SrAuSbTe₃ in P2₁/m, Mössbauer signal from 197Au nuclei | r²SCAN+rVV10 | electric quadrupole splitting at the gold nucleus: -0.61 mm/s | Vzz at the Au nucleus: -5.28 ×10²¹ V/m² | Au-site field-gradient asymmetry parameter: 0.76
Sc₈RuIr₂ in C2/m, Mössbauer signal from 193Ir nuclei | DFT-r2SCAN | electric quadrupole splitting at the iridium nucleus: -3.91 mm/s | Vzz at the Ir nucleus: -22.9 ×10²¹ V/m² | Ir-site field-gradient asymmetry parameter: 0.83
TaVNiIr in Pmmm, 193Ir Mössbauer spectrum | DFT-r2SCAN | electric quadrupole splitting at the iridium nucleus: -1.23 mm/s | Vzz at the Ir nucleus: -7.96 ×10²¹ V/m² | Ir-site field-gradient asymmetry parameter: 0.08
Co₃IrGa₄ in I4/mmm, Mössbauer signal from 193Ir nuclei | DFT-r2SCAN | electric quadrupole splitting at the iridium nucleus: -0.64 mm/s | Vzz at the Ir nucleus: -4.13 ×10²¹ V/m² | Ir-site field-gradient asymmetry parameter: 0.00
Sr₃Ir₂Ge₄ in C2/m, Mössbauer signal from 193Ir nuclei | DFT-r2SCAN | electric quadrupole splitting at the iridium nucleus: -3.71 mm/s | Vzz at the Ir nucleus: -23.2 ×10²¹ V/m² | Ir-site field-gradient asymmetry parameter: 0.48
Mg₃RuIr₂Sn₃ in P6̄2m, Mössbauer signal from 193Ir nuclei | DFT-r2SCAN | electric quadrupole splitting at the iridium nucleus: 1.13 mm/s | Vzz at the Ir nucleus: 7.33 ×10²¹ V/m² | Ir-site field-gradient asymmetry parameter: 0.00
AuScSnTe3 in P21/m, 197Au Mössbauer spectrum | r²SCAN+rVV10 | electric quadrupole splitting at the gold nucleus: 1.90 mm/s | Vzz at the Au nucleus: 16.7 ×10²¹ V/m² | Au-site field-gradient asymmetry parameter: 0.66
KIr₂F₁₁ in I4/mcm, Mössbauer signal from 193Ir nuclei | DFT-r2SCAN | electric quadrupole splitting at the iridium nucleus: 0.26 mm/s | Vzz at the Ir nucleus: 1.67 ×10²¹ V/m² | Ir-site field-gradient asymmetry parameter: 0.25
VIr in Cmcm, Mössbauer signal from 193Ir nuclei | DFT-r2SCAN | electric quadrupole splitting at the iridium nucleus: 0.92 mm/s | Vzz at the Ir nucleus: 5.86 ×10²¹ V/m² | Ir-site field-gradient asymmetry parameter: 0.30
Sc₃Au₂Al₄ in C2/m, Mössbauer signal from 197Au nuclei | DFT-r2SCAN | electric quadrupole splitting at the gold nucleus: 2.98 mm/s | Vzz at the Au nucleus: 27.8 ×10²¹ V/m² | Au-site field-gradient asymmetry parameter: 0.27
Ca₃IrN₃ in P6₃/m, Mössbauer signal from 193Ir nuclei | DFT-r2SCAN | electric quadrupole splitting at the iridium nucleus: -1.18 mm/s | Vzz at the Ir nucleus: -7.67 ×10²¹ V/m² | Ir-site field-gradient asymmetry parameter: 0.00
Hf₂Pd₃Au in P4mm, Mössbauer signal from 197Au nuclei | DFT-r2SCAN | electric quadrupole splitting at the gold nucleus: -2.16 mm/s | Vzz at the Au nucleus: -20.3 ×10²¹ V/m² | Au-site field-gradient asymmetry parameter: 0.00
WIrZn in P4/nmm, Mössbauer signal from 193Ir nuclei | DFT-r2SCAN | electric quadrupole splitting at the iridium nucleus: 1.16 mm/s | Vzz at the Ir nucleus: 7.50 ×10²¹ V/m² | Ir-site field-gradient asymmetry parameter: 0.00
LaAuTe₂ in Pbcm, Mössbauer signal from 197Au nuclei | r²SCAN+rVV10 | electric quadrupole splitting at the gold nucleus: 4.07 mm/s | Vzz at the Au nucleus: 37.6 ×10²¹ V/m² | Au-site field-gradient asymmetry parameter: 0.36
Ni₄Ir₂GaSi in P4̄m2, Mössbauer signal from 193Ir nuclei | DFT-r2SCAN | electric quadrupole splitting at the iridium nucleus: 1.11 mm/s | Vzz at the Ir nucleus: 7.14 ×10²¹ V/m² | Ir-site field-gradient asymmetry parameter: 0.24
Ca₂AuGa₇ in P4mm, Mössbauer signal from 197Au nuclei | DFT-r2SCAN | electric quadrupole splitting at the gold nucleus: -2.13 mm/s | Vzz at the Au nucleus: -20.1 ×10²¹ V/m² | Au-site field-gradient asymmetry parameter: 0.00